Calculated properties

## TiFe2Al5 (I4/mmm)
DFT-r2SCAN results
energy of formation: -0.32 eV/atom